Calculated properties

compound; space group; case; theory; remark; hole effective mass mh* harmonically averaged over directions [mₑ]
Sn3ZrS4Se4; P-3m1; on the lattice of Sn3GeS4Se4; vdW-DF; -; 0.625
LiAgF2; R-3m, No. 166; -3% uniaxial strain along [1-100]; RPBE; doubtful; 1.276
Pb2HfZrO6; R3m, No. 160; +1% uniaxial strain along [11-20]; DFT-PBE; doubtful; 0.746
NaZnCO3F; P-6m2, No. 187; at 4 GPa; DFT (LDA); doubtful; 2.463